PtSe$_{2}$Te$_{2}$Zr in Cm, No. 8, two-dimensional (2D) nanosheet, 2L by HSEsol (remark: doubtful) -> ionization potential 5.34 eV
Ge$_{2}$Sn (100) in Imma, No. 74, 8.4-Å-thick slab passivated with hydrogen by HSEsol (remark: doubtful: this k-mesh is coarse for a metal) -> ionization potential 4.70 eV
AsGePZn (010) in Cc, No. 9, film thickness 15.7 Å by PBEsol -> ionization potential 5.07 eV
LaTaN2O in Pmc21, (110) surface, 9.9 Å film by r²SCAN+D3(BJ) -> ionization potential 5.67 eV
BiLaO$_{2}$Te (100) in I4mm, No. 107, film thickness 8.1 Å by PBEsol -> ionization potential 3.97 eV
LaO$_{4}$V (001) in I4$_{1}$/a, No. 88, film thickness 8.9 Å by WC -> ionization potential 6.60 eV
CrPO5, Si substituting for P in a sheet, 1 in 4 by HSE12s (remark: doubtful) -> ionization potential 9.06 eV
Ga2CuAsTe2, (100)-cut slab, ≈10-Å-thick layer with the outermost As substituted by Sb, indices in the ordered crystal's lattice basis by r2SCAN -> ionization potential 4.09 eV